DFT results

Calculations on TiZnCu2S4 [I-4, tetragonal] with DFT (r2SCAN) yield an E − E(I-42m) of -1.23 meV/atom.

Calculations on ordered Ba0.5Sr0.5ZrO3 [Cmmm, orthorhombic] with SevenNet-0 (machine-learned potential) yield an E − E(I-42m) of 7.30 meV/atom.